{"formula": "rock salt magnesium monosulfide", "xc": "PBE+D3(BJ)", "static permittivity": 13.9, "observed": "static permittivity = 11 (rock salt)"}
{"formula": "GeSi7C8", "sg": "P3m1", "xc": "DFT (PBEsol)", "volume [Å³/atom]": 10.5}
{"formula": "trigonal AlAgCu2", "sg": "P-3m1", "xc": "PET-OMat-S (machine-learned potential)", "shear modulus (Hill average) [GPa]": 33.87, "Young's modulus (Hill average) [GPa]": 92.10, "elastic constant C11 [GPa]": 150.7, "elastic constant C12 [GPa]": 98.26, "elastic constant C13 [GPa]": 71.15, "elastic constant C33 [GPa]": 203.8}
{"formula": "hexagonal HfWAl", "sg": "P-6m2", "xc": "WC", "density of states at the Fermi level [states/eV per atom]": 0.407, "mean Fermi velocity [10⁵ m/s]": 6.199}
{"formula": "monoclinic Si2CO6", "sg": "C2", "case": "uniaxial strain ε = +2.4% along [010]", "xc": "DFT (LDA)", "lattice constant a [Å]": 7.449, "lattice constant b [Å]": 4.917, "lattice constant c [Å]": 4.995, "density [g/cm³]": 2.982, "mean distance to the nearest neighbour [Å]": 1.481, "shortest distance from Si to its first shell of neighbours [Å]": 1.607}
{"formula": "SnGeSe2", "sg": "Pmc21", "case": "+1.5% biaxial strain in the (001) plane", "xc": "HSE06@PBE", "theoretical smallest direct gap [eV]": 1.203}
{"formula": "InS", "sg": "Pm-3m", "xc": "DFT (r2SCAN)", "density [g/cm³]": 5.932, "mean distance to the nearest neighbour [Å]": 2.989, "lattice constant a [Å]": 3.451, "shortest distance from In to another atom [Å]": 2.989, "observed": "InS (Pnnm): density = 5.18 g/cm³"}
{"formula": "tetragonal Pb2HfTiO6", "sg": "I4/m", "xc": "DFT (PBEsol)", "remark": "without LO-TO splitting", "top optical phonon [cm-1]": 802}
{"formula": "monoclinic SnSi2O6", "sg": "C2", "case": "uniaxial strain ε = -2% along [001]", "xc": "DFT (PBEsol)", "mean electron mass [m_e]": 0.56}
{"formula": "orthorhombic RuCoNiSi6", "sg": "Imm2", "xc": "PET-OMat-S (machine-learned potential)", "energy of formation [eV/atom]": -0.38}
{"formula": "rock salt germanium carbide", "sg": "Fm-3m", "xc": "DFT (PBE)", "remark": "doubtful", "density of states within about 0.2 eV of the Fermi level [states/eV per atom]": 0.435}
{"formula": "NiCoCu4Al6", "sg": "P2/m", "xc": "SevenNet-l3i5 (machine-learned potential)", "remark": "without LO-TO splitting", "top optical phonon [cm-1]": 460}